crystal & space group & case & theory & tellurium Bader net charge at a total defect charge of +2 [e] & tellurium Bader net charge at a total defect charge of 0 [e] \\
\hline
orthorhombic Sb2Se3 & Pnma & Te_Se, Wyckoff position 4c, coordinated by 3 Sb at an average distance of 2.87 Å & r2SCAN+rVV10 & 0.02 & -0.41 \\